DFT results

gaseous AsMe2(SH) was studied in PBE0-D3(BJ), where its distance from the central As to the ligand C atom equals 1.961 Å, its distance from the central As to the ligand S atom equals 2.252 Å, its central As atomic charge from intrinsic atomic orbitals equals 0.53 e and its q_Bader(As), central atom equals 0.91 e.

Within PBEsol on HSE06 geometries, a P-site vacancy in zinc blende GaP (charge +2, spin 1/2, about C3v symmetry, nucleus: Ga with 4 P at 2.35 to 2.40 Å, 6.84 Å from the atom with the most spin, mean of 3 alike) (remark: this charge is never the stable one) is found to have a ∫(ρ↑ − ρ↓) dV over the atom's Voronoi cell of 0.004 electrons.

gaseous Mg(allyl)2 (name: bis(allyl)magnesium) was studied in ωB97M-V//ωB97X-D3(BJ), where its Mg 3s contribution to the orbital occupied by the extra electron in the rearranged anion equals 49 %, its C 2p contribution to the orbital occupied by the extra electron in the rearranged anion equals 18 %, its C 2s contribution to the orbital occupied by the extra electron in the rearranged anion equals 4 %, its excess-electron orbital weight outside the occupied shells of the isolated atoms (rearranged anion) equals 29 % and its √⟨r²⟩ for the orbital holding the added electron in the rearranged anion equals 2.7 Å.

Within HISS, Fe replacing Ga in wurtzite GaN (total magnetic moment 5 μB for q = 0 and 4 μB for q = -1) (remark: this level is far from its measurements; such values missed their lab check) is found to have a FWHM at 0 K of the luminescence from electron capture by a centre of charge 0 of 0.50 eV and a PL band width W(0 K) for hole capture by the -1 state of 0.50 eV.

Within RPBE//rev-vdW-DF2, SiF3CH3 adsorbed on Ir(111) (remark: the same calculation in rev-vdW-DF2 missed its lab check) is found to have an E_ads (negative if bound) of 0.17 eV and an energy of formation from CH4(g), SiH4(g), HF(g) and H2(g) of -3.20 eV.

the gas-phase reaction Nb(NtBu)(NEt2)3 + SiH4 → Nb(NtBu)H(NEt2)2 + SiH3(NEt2) was studied in transition-state theory on PBE0-D3(BJ)//ωB97M-V (remark: not checked against measurements; the saddle lies below the separated products; a lower saddle may have been missed), where its log10 of the pseudo-first-order rate constant in s⁻¹ at 100 Pa of co-reactant and 200 °C equals -4.0, its log10 of the pseudo-first-order rate constant in s⁻¹ at 100 Pa of co-reactant and 300 °C equals -3.1 and its log10 of the pseudo-first-order rate constant in s⁻¹ at 100 Pa of co-reactant and 400 °C equals -2.4.

The reaction Ni* + Hacac(g) → Ni(acac)* + H* (on O) at a top Ni atom (originally bonded to 5 O) on clean NiO(100) surface (lateral cell area of 1.38 nm²) was studied in ωB97M-V//r²SCAN+rVV10 (remark: not checked against measurements), where its reaction energy of the ligand's uptake equals -1.36 eV.

Within r²SCAN+rVV10//rev-vdW-DF2, SiCl3(ads) on Mo3Si(110) with Si termination (remark: the same calculation in rev-vdW-DF2 missed its lab check) is found to have a formation energy relative to HCl(g), SiH4(g) and H2(g) of -3.75 eV.

electron-impact production of F⁺ from gaseous PbF with neutral Pb and 2 free electrons in the final state was studied in r²SCAN-D4//ωB97X-D3(BJ) (remark: not checked against measurements; an atom's spin-orbit lowering may be too small), where its 0 K thermochemical threshold energy equals 21.71 eV.

the gas-phase dissociative ionization e⁻ + ZnEt(SH) → Zn(SH) + C2H5⁺ + 2 e⁻ was studied in r²SCAN-D4//ωB97X-D3(BJ) (remark: not checked against measurements), where its 0 K thermochemical threshold energy equals 10.93 eV.

Within HSE06 ΔSCF on r²SCAN+rVV10 geometries, a C atom (in CH3O3S; bonded to 3 H and S) of the adsorbed product of the step OH* + MeSO3H → O3SMe* + H2O on OH-terminated m-ZrO2(-111) (4.5 bridging OH nm⁻²) (at a coverage of 0.75/nm²) (remark: its lab check passed, but had no case like this; the product may have lower forms) is found to have a C 1s core ionization energy (relative to the vacuum level of the surface with no adsorbate, calibrated using one experimental peak) of 291.17 eV.

Within PBEsol (partly with r²SCAN force constants) + T-matrix and Boltzmann transport, Cr replacing Ga in GaInZnO4 in R3m, No. 160 (modeled as ordered, 1 x 10^20 defects per cm^3 of charge +1 and 2 unpaired spins, ignoring phonon scattering by free carriers, mean over all directions) (remark: the same calculation in r2SCAN missed its lab check on dopants that give free carriers; the defect's scattering is probably a little low; leaves out scattering by the defect's spin or reorientation; the real, disordered material conducts heat much less well) is found to have a lattice thermal conductivity (T = 300 K, boundary mean free path Λb = 20 nm) of 5.21 W/mK, a lattice thermal conductivity (T = 300 K, boundary mean free path Λb = 100 nm) of 9.32 W/mK and a lattice thermal conductivity (T = 300 K, boundary mean free path Λb = 1000 nm) of 15.9 W/mK.

an α-In2Se3/α-In2Se3 bilayer (top layer fourfold side down, bottom layer fourfold side up) undergoing interlayer translation from AcBbA BcCaB to AcBbA CaAbC (stacking notation starts at the bottom, capitals mark anions) was studied in LDA (remark: the same calculation in r2SCAN+rVV10 missed its lab check; a layer's own planes slip at some shifts, so it may keep its form only by symmetry), where its Frenkel–Kontorova width of a shear-type domain wall equals 3.30 nm.

a C5H5 overlayer on Al-terminated Al3Ti(110) (simulation cell of 1.4 nm² in the surface plane) was studied in rev-vdW-DF2 (remark: the surface itself rearranges; a forced packing, past saturation), where its work function Φ at 6.4 nm⁻² equals 4.10 eV.

gaseous InEt was studied in ωB97M-V//PBE0-D3(BJ), where its spin multiplicity of the ground state equals 1.

Within r²SCAN ΔSCF on r²SCAN+rVV10 geometries, a Cl atom (in Cl3Hf; bonded to Hf, and to Y of the surface) of the adsorbed product of the step O-H* + HfCl4 → O-HfCl3* + HCl on surface-hydroxylated bixbyite-structured Y2O3(111) bearing 3.1 bridge-bonded OH per nm² (at a coverage of 0.52/nm²) (remark: not checked against measurements; the product may have lower forms) is found to have a Cl 2p3/2 core-level shift with respect to Hf-bound Cl in gaseous HfCl4 of -3.30 eV, a Cl 2p3/2 initial-state shift vs. Hf-bound Cl in HfCl4(g) of -2.18 eV and a screening contribution to the Cl 2p3/2 binding energy shift with respect to Cl bound to Hf in gaseous HfCl4 of -1.12 eV.